Formula & Case & Theory & Remark & Result \\
\hline
amorphous SiO$_2$ with a monoclinic HfO$_2$(001) overlayer & O atom (bonded to 1 H at 0.97 Å and 2 Si at 1.74 to 1.75 Å; bonded to the added H; 6.3 Å into the amorphous SiO2 from the interface) at interstitial H (charge +1; 6.7 Å into the amorphous SiO2 from the interface) in a stack & HSE06 ΔSCF & atoms' shifts narrowly missed their lab check; one small model of the interface & defect-induced shift in the O 1s binding energy of the same atom 4.27 eV \\
a-InGaZnO$_4$ (low density, 4.75 g/cc) & O atom (neighbours Ga at 1.84 Å (which has 5 O), Ga at 1.87 Å (5 O), In at 2.09 Å (4 O)), pristine structure from quench run 7 & r2SCAN ΔSCF & not checked against measurements; a learned potential made the glass & O 1s chemical shift in binding energy, referenced to the average of all O sites in the defect-free film 0.18 eV \\
a-InGaZnO (In:Ga:Zn = 5:1:3) & O atom (neighbours Ga at 1.90 Å (which has 5 O), Zn at 2.16 Å (4 O), In at 2.16 Å (5 O), Zn at 2.17 Å (5 O); 2.49 Å from the defect) at an O vacancy (charge +2; the missing O was bonded to 3 In and 1 Ga; nearest metals In at 2.3 Å, In at 2.3 Å, Ga at 2.5 Å, In at 2.6 Å and In at 3.4 Å) & HSE06 ΔSCF on r2SCAN geometries & not checked against measurements; a learned potential made the glass; without the cell's charged background, about 0.2 eV higher per unit of positive charge & O 1s chemical shift in binding energy, referenced to the average of all O sites in the defect-free film 0.24 eV \\
a-Al$_2$O$_3$/a-SiO$_2$ stack & O atom (bonded to 3 Al at 1.78 to 1.89 Å; 5.5 Å into the amorphous Al2O3 from the interface) in a stack & PBEsol ΔSCF on HSE06 geometries & atoms' shifts narrowly missed their lab check; one small model of the interface & O 1s binding energy shift relative to the average inside the amorphous Al$_2$O$_3$ 0.46 eV; initial-state component of the oxygen 1s chemical shift from the mean peak position inside the amorphous Al$_2$O$_3$ 0.57 eV; final-state contribution to the O 1s core-level shift relative to the mean line inside the amorphous Al$_2$O$_3$ -0.11 eV \\